Simulation summary

compound & space group & system & method & electron affinity [eV] \\
\hline
(10$\bar{1}$)-oriented Ba$_2$GeTe$_2$S$_2$ surface & No. 11 & Ba-terminated, with Te and 2 S beneath, from the bulk band edges & HSE06 hybrid DFT & 2.8 \\
(0001)-oriented KCdZn$_2$(BO$_3$)$_2$F surface & No. 163 & terminated by half a plane of KF, with Zn beneath, from the bulk band edges & HSE06 hybrid DFT & 1.6 \\
ScVO4 & Cmcm & (112) surface, ending in O over O, O and VO, from the bulk band edges & HSE06 hybrid DFT & 4.3 \\
Li3AlH6 & R-3 & (11-20) surface, ending in half a plane of Li over 2 H, from the bulk band edges & r2SCAN meta-GGA & 0.6 \\